formula & space group & system & theory & remark & result \\
\hline
Cu3AsS4 & P-43m & - & HISS & - & DOS near EF (about ±0.4 eV) 0.024 states/eV per atom \\
BaGaIrSr & #8 & - & GGA-PBEsol & - & DOS near EF (about ±0.4 eV) 0.836 states/eV per atom; Hill-averaged shear modulus GH 6.28 GPa; Young's modulus E in the Hill approximation 17.29 GPa; Poisson's ratio νH in the Hill approximation 0.378; polycrystalline P-wave velocity 2.301 km s⁻¹; aggregate shear-wave velocity VS 1.021 km s⁻¹ \\
CuGaLaMg & #216 & Pb substitutional on Mg, on 1 of 8 sublattice sites & r2SCAN meta-GGA & - & DOS near EF (about ±0.4 eV) 0.413 states/eV per atom \\
CaCo2Ga3 & #63 & Ge substitutional on Ga (9-fold site), on 1 of 12 sublattice sites & SG4 & - & DOS near EF (about ±0.4 eV) 0.666 states/eV per atom \\
AlPtW & #119 & Ge substitutional on Al (next to 6 Pt and 6 W), on 1 of 8 sublattice sites & GGA-PBEsol & - & DOS near EF (about ±0.4 eV) 0.484 states/eV per atom \\
C4NbTa4 & #87 & B substitutional on C, on 1 of 16 sublattice sites & HSE06 hybrid DFT & - & DOS near EF (about ±0.4 eV) 0.278 states/eV per atom \\
AlB2-type MgB2 & P6/mmm & Ge substituting for Mg, 1 in 8 & DFT-LDA & - & DOS near EF (about ±0.4 eV) 0.220 states/eV per atom \\
As3Sr5 & #193 & Si substitutional on As, on 1 of 12 sublattice sites & r2SCAN meta-GGA & - & DOS near EF (about ±0.4 eV) 0.240 states/eV per atom \\
Sc5Sb3S & P63/mcm & - & HSE06 hybrid DFT & - & DOS near EF (about ±0.4 eV) 0.524 states/eV per atom; Hill-averaged shear modulus GH 56.59 GPa; Young's modulus E in the Hill approximation 139.8 GPa; elastic constant C11 187.1 GPa; elastic constant C12 63.38 GPa; elastic constant C13 39.98 GPa \\
AlRu5Ti4 & #123 & Hf substitutional on Ti (14-fold site), 25% Hf doping & GGA-PBEsol & - & DOS near EF (about ±0.4 eV) 0.302 states/eV per atom \\
NbScSi & #139 & neutral Nb vacancy defect, 30 atoms/cell & GGA-PBEsol & - & DOS near EF (about ±0.4 eV) 0.861 states/eV per atom \\
AlNb2Ru4Ti & #166 & - & EV93 & - & DOS near EF (about ±0.4 eV) 0.570 states/eV per atom \\
Ag8Ge & #12 & - & DFT-LDA & doubtful & DOS near EF (about ±0.4 eV) 0.266 states/eV per atom \\
Fe4GeSiZr & #65 & - & DFT-LDA & - & DOS near EF (about ±0.4 eV) 0.941 states/eV per atom; spin polarization around the Fermi energy 1.99 %; largest single-site spin moment (m_max) 1.171 μ_B \\
GaIr3Si4Y2 & #21 & Sn substitutional on Si (site 3 of 3), on 1 of 12 sublattice sites & GGA-PBEsol & - & DOS near EF (about ±0.4 eV) 0.461 states/eV per atom \\
Ca2ZrSnPN3 & Pm & - & GAM & - & DOS near EF (about ±0.4 eV) 0.051 states/eV per atom; alloy formation enthalpy from the P2/m parent compounds Ca2ZrSnN4 and Ca2ZrSnP4 103.9 meV atom⁻¹ \\
Pt5S2Se6Te2 & #1 & Sb substitutional on Te (site 1 of 2), on 1 of 4 sublattice sites & HSEsol & - & DOS near EF (about ±0.4 eV) 0.137 states/eV per atom \\
AuRu2Y5 & #69 & neutral Ru vacancy defect (site 1 of 2), 32 atoms/cell & MS1 & - & DOS near EF (about ±0.4 eV) 0.824 states/eV per atom \\
As4B5Ga3N4 & #8 & - & rMS-RPBEl & doubtful & DOS near EF (about ±0.4 eV) 0.122 states/eV per atom \\
Ba2CuO2F2 & I4/mmm & neutral O vacancy, 35-atom cell & r2SCAN meta-GGA & - & DOS near EF (about ±0.4 eV) 0.093 states/eV per atom \\
MoRhTi2 & #225 & - & GGA-PBEsol & - & DOS near EF (about ±0.4 eV) 0.792 states/eV per atom \\
Zr3NiLi2Al3 & P-62m & - & TASK & - & DOS near EF (about ±0.4 eV) 0.446 states/eV per atom \\
Ag5InSn & #123 & Sb substitutional on Sn, on 1 of 4 sublattice sites & HSE06 hybrid DFT & - & DOS near EF (about ±0.4 eV) 0.298 states/eV per atom \\
Mo3ReS4Se4 & #25 & - & vdW-DF-cx & - & DOS near EF (about ±0.4 eV) 0.231 states/eV per atom \\